Simulation summary

formula	symmetry	case	functional	remark	result
LaB12Pb	P4/mmm	neutral B vacancy (site 1 of 3), 28-atom cell	DFT (PBE)	-	density of electronic states g(E) within roughly 0.4 eV on either side of the Fermi level 0.154 states/eV per atom
MgGeFe4O8	F-43m	neutral Fe vacancy, 28-atom cell	optB86b-vdW+U	-	density of electronic states g(E) within roughly 0.4 eV on either side of the Fermi level 0.105 states/eV per atom; spin polarization near EF -94.19 %; net magnetic moment of the simulation cell (spin only) 34 μ_B; largest on-site spin moment 4.308 μ_B
LiMg5	P-62m	-	DFT (r2SCAN)	-	density of electronic states g(E) within roughly 0.4 eV on either side of the Fermi level 0.327 states/eV per atom
TiNiSi2	P4/mmm	neutral Si-on-Ni antisite, 32-atom cell	DFT-LDA	-	density of electronic states g(E) within roughly 0.4 eV on either side of the Fermi level 0.479 states/eV per atom
Bi2Mn2Ba2O	P6_3/mmc	Ga at the Mn position, 25% Ga	DFT (PBEsol)	not the ground state	density of electronic states g(E) within roughly 0.4 eV on either side of the Fermi level 0.397 states/eV per atom; spin polarization near EF -32.48 %; net magnetic moment of the simulation cell (spin only) 14.38 μ_B; largest on-site spin moment 3.506 μ_B
ZrHfCN	R3m	O at the N position, 1 in 7	DFT (PBEsol)	-	density of electronic states g(E) within roughly 0.4 eV on either side of the Fermi level 0.245 states/eV per atom
ZrHfC2	P4/mmm	neutral Hf vacancy, 32-atom cell	DFT (PBE)	-	density of electronic states g(E) within roughly 0.4 eV on either side of the Fermi level 0.266 states/eV per atom
Pt6RhIr	P-6m2	-	DFT (r2SCAN)	-	density of electronic states g(E) within roughly 0.4 eV on either side of the Fermi level 1.563 states/eV per atom